a Si dangling bond (backed by three O) near the interface of SiO2 on Si(001), 3.1 Å into the amorphous SiO2 from interface 1, total charge 0, reaction: Si• + NH3 → Si-NH2 + H | HISS (remark: one path at one site in one model; the bonds that change differ from those named; the products have a lower arrangement; not checked against measurements) | reverse barrier 0.49 eV
gaseous GaC8ClH19N, the monomer of Ga2(NEt2)2(tBu)2Cl2, from the crystal with space group P-1, 1 formula unit per primitive cell | rev-vdW-DF2 | lowest harmonic wavenumber 21 cm-1
gas-phase protolysis Ir(MeCp)(chd) + HBr → Ir(chd)Br + MeCpH, MeCpH: 1-methylcyclopentadiene, chd: 1,3-cyclohexadiene | PBE0-D3(BJ)//ωB97X-D3(BJ) (remark: the same calculation in ωB97M-V missed its lab check on transition metals' reaction enthalpies) | reaction enthalpy at 298 K 85.3 kJ/mol
GaAs, H–Mg defect pair (H_i–Mg_Ga), lowest-energy configuration for each charge state | DFT-r2SCAN (remark: the pair may not be bound) | lowest principal value of the elastic dipole (positive if it expands the crystal) (charge -2, Fermi level at the valence band top) 1.7 eV | middle principal value of the elastic dipole (positive if it expands the crystal) (charge -2, Fermi level at the valence band top) 5.9 eV | highest principal value of the elastic dipole (positive if it expands the crystal) (charge -2, Fermi level at the valence band top) 6.1 eV
Al7BN8 [Cm], Er substituting for B, ordered alloy | DFT-r2SCAN | distance from the Er atom to its nearest neighbour, N (charge +1) 2.15 Å | displacement of the Er atom from the lattice site (charge +1) 0.13 Å | distance from the Er atom to its nearest neighbour, N (charge 0) 2.15 Å | displacement of the Er atom from the lattice site (charge 0) 0.19 Å
α-Al2O3 [R-3c], Pt substituting for Al, lowest-energy configuration for each charge state | DFT-HSE06 (remark: the supercell may bias an open shell's anisotropy; not checked against measurements) | slope of the formation energy with tensile biaxial strain in the (001) plane (charge -1, Fermi level at the valence band top) -412 meV/% | slope of the formation energy with tensile strain under uniaxial stress along [100] (charge -1, Fermi level at the valence band top) -144 meV/%
layered hexagonal (held flat) AlN with Mg on 8.33% of the cation sites and Zr on 8.33% of the cation sites, clamped to the wurtzite phase's (0001) plane at +1% biaxial strain, one quasi-random Al40Mg4Zr4N48 cell | DFT-PBEsol (remark: the same calculation in HSE06 missed its lab check) | calculated band gap (counting any defect levels) 1.61 eV
cleavage of the Ge–O bond by HCl in water for the Ge(OH)-OGeOH cluster model of GeO, extra explicit H2O: 3, etchant: 1 mol/L, preassociated, mechanism: associative | LC-ωPBE-D3(BJ)/SMD//B3LYP-D4 (remark: this method missed its lab check) | Gibbs energy of the product complex relative to the separated reactants (25 °C) -34.1 kJ/mol